| formula | space group | theory | remark | energy of formation [eV/atom] |
|---|---|---|---|---|
| MoReS2Te2 | P-6m2 | DFT-LDA | doubtful: it includes the strain energy of another functional's geometry | -0.33 |
| tetragonal Co₄ZnGa₃ | P4/mmm, tetragonal | PET-OMat-S (machine-learned potential) | - | -0.22 |